Computed values

Task: estimate the r2SCAN result for MnFeP2 [P21/m].
Answer: magnetization M 0.0 Bohr magnetons per atom

Q: What does r2SCAN+U give for Cs2NpCl4F2 [I4/mmm]?
A: The magnetization M is 0.3 Bohr magnetons per atom.

Q: What does r2SCAN give for V4MnS8 [#194]?
A: The magnetization M is 0.0 Bohr magnetons per atom.

Q: What does r2SCAN+U give for MnSrK2F6 [#14]?
A: The magnetization M is 0.5 Bohr magnetons per atom.

Task: estimate the r2SCAN+U+rVV10 result for RbAgMn2Br8 [P-3].
Answer: magnetization M 0.7 Bohr magnetons per atom

Task: estimate the r2SCAN+U result for VSnMgF6 [#163].
Answer: magnetization M 0.3 Bohr magnetons per atom

Task: estimate the r2SCAN result for ZnIr9Mn2 [#123].
Answer: magnetization M 0.0 Bohr magnetons per atom

Q: What does r2SCAN give for Ni3Y2B6 [#65]?
A: The magnetization M is 0.1 Bohr magnetons per atom.